Within detailed balance with unit sticking on rev-vdW-DF2, Cu(hfac)(vtms) adsorbed on Al/Cu-terminated η2-CuAl(001) (axes b < c < a) (hfac: hexafluoroacetylacetonate, vtms: vinyltrimethylsilane, SiC5H12) (remark: this method missed its lab check on binding energies) is found to have a base-10 logarithm of the desorption rate constant in s⁻¹ at 200 °C of -19.8, a base-10 logarithm of the desorption rate constant in s⁻¹ at 300 °C of -13.0 and a base-10 logarithm of the desorption rate constant in s⁻¹ at 400 °C of -8.3.
iPr-dad adsorbed on Al-terminated NiAl(100) (iPr-dad: 1,4-diisopropyl-1,4-diazabutadiene) was studied in detailed balance with unit sticking on r2SCAN+rVV10//rev-vdW-DF2 (remark: the same calculation in rev-vdW-DF2 missed its lab check on binding energies), where its base-10 logarithm of the desorption rate constant in s⁻¹ at 200 °C equals -27.5, its base-10 logarithm of the desorption rate constant in s⁻¹ at 300 °C equals -19.2 and its base-10 logarithm of the desorption rate constant in s⁻¹ at 400 °C equals -13.4.
Co(Me-amd)2 adsorbed on Co/Si-terminated CoSi2(110) (Me-amd: N,N'-dimethylacetamidinate) was studied in detailed balance with unit sticking on optB88-vdW//rev-vdW-DF2 (remark: the same calculation in rev-vdW-DF2 missed its lab check on binding energies), where its base-10 logarithm of the desorption rate constant in s⁻¹ at 200 °C equals -11.7, its base-10 logarithm of the desorption rate constant in s⁻¹ at 300 °C equals -5.3 and its base-10 logarithm of the desorption rate constant in s⁻¹ at 400 °C equals -0.9.
Within detailed balance with unit sticking on rev-vdW-DF2, Al(C2H5)2(CH3O)* on Al-terminated D0₂₃ (tI16) ZrAl3(110) (remark: this method missed its lab check on binding energies; some starts fell apart, so it may be short-lived) is found to have a base-10 logarithm of the desorption rate constant in s⁻¹ at 200 °C of -2.6, a base-10 logarithm of the desorption rate constant in s⁻¹ at 300 °C of 1.1 and a base-10 logarithm of the desorption rate constant in s⁻¹ at 400 °C of 3.7.